According to r2SCAN ΔSCF on r2SCAN+rVV10 geometries, a Cl atom (bonded to 3 Ru of the surface) of the adsorbed product of the step MoO2Cl2 → MoO2Cl* + Cl* on (2×2)-O_hcp/Ru(0001) at θ_O = 0.25 (coverage 0.99 per nm²) (remark: its lab check passed, but had no case like this; the product may have lower forms) has a core-level Cl 2p3/2 binding energy (from the Fermi level, calibrated to one measured line) of 198.54 eV.
At the r2SCAN ΔSCF on r2SCAN+rVV10 geometries level, a Cl atom (in CH3Cl3MoO; bonded to Mo; accepting an H bond from O; one of 3 alike) of the adsorbed product of the step O-MoCl4* + MeOH → O-MoCl3(OMe)* + HCl (earlier: MoCl5 binds at O-H and loses Cl as HCl) on α-cristobalite SiO2(101) with 4.9 single silanols per nm² (coverage 0.61 per nm²) (remark: its lab check passed, but had no case like this; the product may have lower forms) shows a core-level Cl 2p3/2 binding energy (from the vacuum level of the adsorbate-free surface, calibrated to one measured line) of 204.48 eV.
At the r2SCAN ΔSCF on r2SCAN+rVV10 geometries level, a Cl atom (bonded to Si, and to Hf of the surface) of intact adsorbed SiCl4 on am-HfO2 with a surface OH concentration of 6.7 per nm² (coverage 0.84 per nm²) (remark: its lab check passed, but had no case like this; one small patch, and a learned potential made the glass; at best metastable, as a reacted form is lower) shows a core-level Cl 2p3/2 binding energy (from the vacuum level of the adsorbate-free surface, calibrated to one measured line) of 203.11 eV.
According to r2SCAN ΔSCF on r2SCAN+rVV10 geometries, a Cl atom (bonded to Si) of intact adsorbed SiH2Cl2 on am-InGaZnO4 with a surface OH concentration of 6.9 per nm² (coverage 0.86 per nm²) (remark: its lab check passed, but had no case like this; one small patch, and a learned potential made the glass; the surface is metastable, as it has a lower form; at best metastable, as a reacted form is lower) has a core-level Cl 2p3/2 binding energy (from the vacuum level of the adsorbate-free surface, calibrated to one measured line) of 204.49 eV.